Computed values

At the DFT (r2SCAN) level, BaCaYSbO6 [F-43m] shows a quadrupole coupling size (O) of 3.34 MHz and a highest NQR line (O) of 0.961 MHz.
At the r²SCAN+U level, Cl6CoNaRu [C2] shows a quadrupole coupling size (Co) of 82.1 MHz, a highest NQR line (Co) of 17.6 MHz, a field gradient Vzz (Ru) of -21.2 ×10²¹ V/m², a field gradient's asymmetry (Ru) of 0.02, a quadrupole coupling size (Ru) of 236 MHz and a highest NQR line (Ru) of 70.8 MHz.